* hydroxylated m-HfO₂(1̄11) with 2.3 terminal and 2.3 bridging OH groups per nm², gain peak (mostly the C-H stretch of CH bonded to two C and Ru; the lower in wavenumber of 2 such) in the infrared difference spectrum (after less before, reacting groups only, field normal to the surface, 20 cm-1 line width) of the step O-H* + Ru(EtCp)(dmpd) → O-Ru(EtCp)* + Hdmpd (dmpd = 2,4-dimethylpentadienyl), 1.3 nm² supercell: r2SCAN+rVV10 (remark: not checked against measurements; the product may have lower forms) infrared intensity gained (per cell, as that of one line of the same height) 1.2 km/mol
* zinc-blende ZnS(110), with one H2S for each top Zn, a third of them split into SH and H, gain peak (mostly the umbrella of CH3 bonded to Si) in the infrared difference spectrum (after less before, reacting groups only, field normal to the surface, 20 cm-1 line width) of the step S-H* + SiMe3(NMe2) → S-SiMe3* + HNMe2, 1.2 nm² cell: r2SCAN+rVV10 (remark: not checked against measurements; the product may have lower forms) infrared intensity gained (per cell, as that of one line of the same height) 11 km/mol
* clean (2 × 1) Si(001) surface, gain peak (mostly the antisymmetric stretch of H bonded to two Si) in the infrared difference spectrum (after less before, reacting groups only, field normal to the surface, 20 cm-1 line width) of the step Si2H6(g) → Si2H5* + H* (at the two atoms of one dimer (bare Si and bare Si)), 2.4 nm² supercell: r2SCAN+rVV10 (remark: not checked against measurements; the product may have lower forms) infrared intensity gained (per cell, as that of one line of the same height) 100 km/mol
* (0001) surface of β-Si₃N₄ bearing 6.0 NH₂ and 6.0 NH per square nanometer, gain peak (mostly the symmetric B-H stretch of BH2 bonded to B and N) in the infrared difference spectrum (after less before, reacting groups only, field normal to the surface, 20 cm-1 line width) of the step N-H* + B2H6 → N-B2H5* + H2, 1.5 nm² supercell: r2SCAN+rVV10 (remark: not checked against measurements; the product may have lower forms) infrared intensity gained (per cell, as that of one line of the same height) 16 km/mol